crystal  system  theory  on-site IFC of Mn (softest axis) [eV/Å²]  on-site force constant of Mn along the intermediate principal axis [eV/Å²]  maximum principal value of the onsite force-constant tensor Φii of the manganese atom [eV/Å²]
hexagonal GaN  Mn incorporated on the Ga sublattice (Mn(Ga)), charge q = 0, 2S = 4  r²SCAN  9.6  15.7  16.7